Computed values

DFT (PBEsol) predicts that Ga4P2SbAs in Pm has a bulk modulus of 70 GPa. SevenNet-l3i5 (machine-learned potential) gives BiSe2Ti in P-6m2, #187 a bulk modulus of 59 GPa. PET-OMAD-S (machine-learned potential) predicts that Ta4ReMo2Ir in Pmmm has a bulk modulus of 249 GPa. SevenNet-0 (machine-learned potential) gives F18Os2RuZn3 in P3, #143 a bulk modulus of 19 GPa. PET-OMAD-S (machine-learned potential) predicts that CdHgZn3Te5 in Cm has a bulk modulus of 45 GPa. PET-OMAD-S (machine-learned potential) gives Nb2RuV3 in Cmmm, #65 a bulk modulus of 186 GPa. PET-OMat-S (machine-learned potential) predicts that Ni2PtSn4 in R-3m, #166 has a bulk modulus of 98 GPa. PET-OMat-S (machine-learned potential) predicts that Mg3Ir2PtIn3 in P-62m has a bulk modulus of 97 GPa.